Compound & Case & Theory & Remark & Result \\
\hline
adsorbate-free Ru(0001) surface & ordered monolayer of the thiol C10H5F17S (R-SH → RS* + ½ H2, R = 1H,1H,2H,2H-perfluorodecyl) & rev-vdW-DF2 & not checked against measurements; a small difference, which magnifies errors & ΔE$_{rxn}$ per additional molecule for a coverage change from 2.27 to 2.65 nm⁻² (exothermic if negative) -3.2 eV; ΔE$_{rxn}$ per additional molecule for a coverage change from 2.65 to 3.17 nm⁻² (exothermic if negative) -2.5 eV \\
peroxide O-O bond arising from self-trapping of holes (net charge +2) in amorphous In-Ga-Zn-O with [In]:[Ga]:[Zn] = 1:3:6 & mean over sites at the top of the valence band & HISS & a learned potential made the glass; not checked against measurements, and a related check on crystals missed & trap depth E$_{c}$ − E$_{t}$ (+2/0) 2.44 eV; trap level E$_{t}$ − E$_{v}$ (+2/0) 1.08 eV \\
bond scission of adsorbed CH$_{2}$CNHCH that gives CH$_{2}$CNHC* and H* on rhodium (111) & - & rev-vdW-DF2 & - & breaking C-H bond distance at the TS 1.56 angstrom; absolute value of the transition-state imaginary frequency, frozen slab 836 cm-1; q$_{ads}$(TS), net Bader charge -0.38 e; zero-point energy contribution to the forward activation barrier -0.17 eV \\
substitutional Br at the Mo site 5.0 Å below the Si-terminated (112) surface of tetragonal MoSi$_{2}$ & - & rev-vdW-DF2 & metastable, as a structure with a displaced host atom lies lower & perpendicular height of bromine measured from the outermost atoms of the clean surface -4.86 angstrom; Δr(Br) relative to the lattice site 0.74 angstrom; distance between Br and the closest Si atom 2.40 angstrom; distance between Br and the closest Mo atom 2.63 angstrom; partial charge on Br from Bader analysis -0.74 e; largest host-lattice atomic displacement u$_{max}$ 0.38 angstrom \\